Simulation summary

| crystal | symmetry | system | method | strain ε at the optimal simple lattice match with MgO(001) [%] | minimum matching area on MgO(001) within 2% lattice mismatch [Å²] |
|---|---|---|---|---|---|
| HfZrN2 | R-3m | substrate: MgO(001) | r²SCAN | 7.6 | 177 |